Compound & Case & Method & Remark & Quadrupole coupling C_Q of ⁶⁷Zn [MHz] & Field-gradient asymmetry η \\
\hline
a-InGaZnO$_{4}$ at a low density of 5.53 g/cm³ & Zn atom (bonded to 5 O at 1.96 to 2.15 Å), quenched structure 7, no defects & r2SCAN & such values missed their lab check; a learned potential made the glass & 14.9 & 0.65 \\